Calculated properties

Q: What does r2SCAN give for α-Sr2GeN2?
A: The magnetic moment per atom is 0.00 μB/atom.

Q: What does r2SCAN+U give for Co4F15 in P1, triclinic?
A: The magnetic moment per atom is 0.05 μB/atom.

Q: What does r2SCAN+rVV10 give for Mg2SnSe4 in I-4, tetragonal?
A: The magnetic moment per atom is 0.00 μB/atom.

Task: estimate the r2SCAN+rVV10 result for BaBiO2Cl in P-4m2, tetragonal.
Answer: magnetic moment per atom 0.00 μB/atom